First-principles data

crystal	system	method	remark	vertical level above valence band of amorphous Al2O3 (charge 0 to -1) [eV]	relaxation energy after the vertical transition (charge 0 to -1) [eV]	vertical level above valence band of amorphous Al2O3 (charge -1 to 0) [eV]	relaxation energy after the vertical transition (charge -1 to 0) [eV]	mass-weighted displacement ΔQ between the charge states (0/-1) [amu^½ Å]
H interstitial near the amorphous Al2O3/amorphous SiO2 interface	depth of 0.3 Å in amorphous SiO2 from interface 2, 1 O neighbor(s) in charge state +1, 1 Al neighbor(s) in charge state -1	HSE06	one site in one model; a metastable level; the H stays a proton, with its electrons on the stack's own atoms; this method missed its lab check; includes rebonding	5.88	3.28	0.10	2.50	12.6